DFT results

1. Ta2NbO3 (space group P4/mmm): r2SCAN meta-GGA energy of formation -2.2 eV per atom
2. I6Li2Th (space group P-31m, trigonal): DFT-LDA depth of absorption at 30.4 nm by TDDFT 175.6 nm, depth of absorption at 58.4 nm by TDDFT 22.1 nm, reflectance at 30.4 nm by TDDFT 0.08 %, reflectance at 58.4 nm by TDDFT 2.6 %, depth of absorption at 30.4 nm over that at 58.4 nm 7.9
3. MgIr2Al2 (space group I4/mmm): r2SCAN+rVV10 net moment 0.0 μB per atom
4. Rb3BiBr6 (space group P42/m): r2SCAN+rVV10 energy of formation -1.6 eV per atom
5. Lu2N6ReTa (space group Pc, monoclinic): r2SCAN+rVV10 energy of formation -1.2 eV per atom
6. Au2CuZn (space group Fm-3m, cubic): r2SCAN meta-GGA net moment 0.0 μB per atom
7. ClCuSTe (space group P2_1/c, monoclinic): HSE06 hybrid DFT computed band gap 2.0 eV
8. Cs2F6Pd (space group Fm-3m, cubic): r2SCAN meta-GGA computed band gap 2.8 eV
9. Au2CdTi (space group Fm-3m, cubic): DFT (PBEsol) shear modulus 30 GPa, Young's modulus 85 GPa
10. Ir2MgZn (space group Fm-3m, cubic): DFT (PBEsol) energy of formation -0.1 eV per atom
11. Ba7In2SbN2 (space group Cmmm): r2SCAN+rVV10 share of sunlight that a flat surface absorbs 60 %, plasmonic quality −ε1/ε2 at 633 nm 0.00, reflectance at 633 nm 41 %, transmittance of daylight through a film 10 nm thick 32 %, contrast of the reflectance between polarisations at 633 nm 14 points
12. O7P4S (space group Cm, monoclinic): r2SCAN+rVV10 volume 18 Å³ per atom
13. H10LaRe (space group P-6m2, hexagonal): r2SCAN meta-GGA energy of formation -0.2 eV per atom
14. HPd (space group P6_3/mmc, hexagonal): r2SCAN meta-GGA density 10.37 g/cm³, energy above competing phases 71 meV/atom, cohesive energy 3.26 eV/atom, states at Fermi level 0.25 per eV per atom [lab value: HPd (Fm-3m): cohesive energy 3.29 eV per atom]
15. CsGa2Ge3SnTe2 (space group Amm2, orthorhombic): DFT (PBEsol) energy of formation -0.3 eV per atom
16. MgMo2CH4 (space group R-3m, rhombohedral): r2SCAN meta-GGA volume 8 Å³ per atom